compound  symmetry  system  theory  density of states within about 0.4 eV of the Fermi energy [states/eV per atom]
Ti4NiCu  P4/mmm  Co substituting for Ni, 1 in 4  DFT-PBEsol  0.775